Calculated properties

According to HSE06+SOC, Sr₂Bi₃ [Pnna] has a thermopower S (undoped, a direction, 300 K) of -28 μV/K and an intrinsic b-axis thermopower at 300 K of -6 μV/K.
At the HSE06+SOC level, Ga₄AsP₃ [P4̄3m] shows an intrinsic Seebeck coefficient at 900 K of 28 μV/K.
According to HSE06+SOC, InS [P6̄m2] has an intrinsic c-axis thermopower at 900 K of 33 μV/K.
At the HSE06+SOC level, Sr₂GaGeN [P2₁/m] shows a thermopower S at 300 K (undoped, direction of third-highest electrical conductivity) of 36 μV/K.
According to HSE06+SOC, BaCaMgSb₂ [Cmc2₁] has an intrinsic b-axis thermopower at 900 K of 7 μV/K.
At the HSE06+SOC level, CuAlHfS₄ [Imma] shows an intrinsic Seebeck coefficient at 600 K of -318 μV/K and an intrinsic Seebeck coefficient at 900 K of -190 μV/K.
At the HSE06+SOC level, CuCoZrS₄ [Imma] shows an intrinsic Seebeck coefficient at 600 K of -215 μV/K and an intrinsic Seebeck coefficient at 900 K of -86 μV/K.
According to r²SCAN+SOC, PtSi₃As₂ [P1] (remark: The undoped crystal's own electrons and holes change the coefficient by 10 μV/K or more up to 10¹⁸ per cm³ at 600 K and up to 10¹⁹ at 900 K, and the second set's often at heavier doping and lower temperature too. Those values, of which some even have their sign reversed, hang on the gap, and on giving electrons and holes the same relaxation time. r2SCAN usually makes a gap too narrow. HSE06 gives these bands a gap of 0.76 eV) has a thermoelectric power of the undoped crystal along its lowest-resistivity direction at 300 K of -347 μV/K and a thermopower S at 300 K (undoped, direction of third-highest electrical conductivity) of 68 μV/K.